First-principles data

process PbS(g) + e⁻ → Pb⁺(g) + S(g) + 2e⁻ by r2SCAN-D4//ωB97X-D3(BJ) (remark: not checked against measurements) => thermochemical threshold energy at 0 K 10.98 eV